DFT results

Au on Si's site with added H near the interface of SiO2 on Si0.75Ge0.25(001) strained to Si (3.6 Å into the Si0.75Ge0.25 from interface 1) was studied in HISS (remark: one site in one model; shallow levels aren't counted), where its stable defect charge at E_F − E_V = 0, with E_V that of Si₀.₇₅Ge₀.₂₅ equals 0.00 e and its stable charge q at the Si₀.₇₅Ge₀.₂₅ conduction-band edge Fermi level position equals -2 e.